Task: estimate the r²SCAN+rVV10 result for the etch step (*Si)2(*SiCl)Si• + CH2F2(g) → (*Si)2(*SiCl)SiF + CH2F(g) (the dangling bond taking F from CH2F2) on Si(100)-2×1 with the dangling bond of every dimer atom saturated by one Cl (cell area 1.18 nm²) (remark: its k-points omit Γ, so the gap may be too wide).
Answer: position of the slab's lowest empty electronic level after the step and loss of any gaseous product (vacuum level set to zero) -4.77 eV

Task: estimate the r²SCAN+rVV10 result for the etch step (*Ge)3GeH + HF(g) + H2O(g) → (*Ge)3GeF + H2(g) + H2O(g) (HF replacing H, with H2O as the proton's relay) on H-Ge(111) surface with each top Ge atom singly terminated (cell area 1.25 nm²) (remark: its k-points omit Γ, so the gap may be too wide).
Answer: position of the slab's lowest empty electronic level after the step and loss of any gaseous product (vacuum level set to zero) -3.51 eV